First-principles data

Ge3Si3N8 in P-6, -1.6% biaxial strain in the (0001) plane by PBEsol -> mean electron effective mass 0.39 m_e
orthorhombic ZnB4Ge in Pmmm, No. 47, at the lattice parameters of ZnB4Pb by PBEsol -> mean distance to the nearest neighbour 2.091 Å, mean distance from the Ge site to its 12 nearest neighbours 2.704 Å